Calculated properties

When Rb₂Au₂HfS₄ (C222) is calculated with DFT (PBEsol), the transverse speed of sound in a polycrystal is 1.583 km/s and the elastic Debye temperature is 177.9 K. We ran PET-MAD-S 1.6 (machine-learned potential) on Rh₈CuAu (P4/m) and found that its transverse speed of sound in a polycrystal is 2.849 km/s and its elastic Debye temperature is 393.7 K. We ran PET-MAD-S 1.6 (machine-learned potential) on La6Sb2AsTe3 (C2/m) and found that its transverse speed of sound in a polycrystal is 2.129 km/s and its elastic Debye temperature is 218.8 K. When Ca₄AsSeSCl (I4̄m2) is calculated with DFT (PBEsol), the transverse speed of sound in a polycrystal is 3.175 km/s and the elastic Debye temperature is 361.0 K. When Sc₄AsSbPBi (P2/m) is calculated with PET-MAD-S 1.6 (machine-learned potential), the transverse speed of sound in a polycrystal is 3.006 km/s and the elastic Debye temperature is 348.5 K. When Mg₂SiGeSe₆ (R3) is calculated with SevenNet-0 (machine-learned potential), the transverse speed of sound in a polycrystal is 1.716 km/s and the elastic Debye temperature is 205.0 K. We ran PET-MAD-S 1.6 (machine-learned potential) on Li₄Mg₃ZnAs₄ (P4̄3m) and found that its transverse speed of sound in a polycrystal is 3.509 km/s and its elastic Debye temperature is 432.1 K. We ran DFT (PBEsol) on InGa3N3As (Cm) and found that its transverse speed of sound in a polycrystal is 2.884 km/s and its elastic Debye temperature is 390.4 K. When Fr₂PdPtH₄ (Amm2) is calculated with PET-MAD-S 1.6 (machine-learned potential), the transverse speed of sound in a polycrystal is 1.140 km/s and the elastic Debye temperature is 131.5 K. When Sr₂MgP₂ (Cmc2₁) is calculated with DFT (PBEsol), the transverse speed of sound in a polycrystal is 2.999 km/s and the elastic Debye temperature is 333.6 K. When Ca₂CoPt₃ (C2/m) is calculated with DFT (r2SCAN), the transverse speed of sound in a polycrystal is 2.256 km/s and the elastic Debye temperature is 286.4 K. We ran DFT (PBEsol) on Mg₂Zn₂S₃Te (Amm2) and found that its transverse speed of sound in a polycrystal is 2.432 km/s and its elastic Debye temperature is 285.4 K.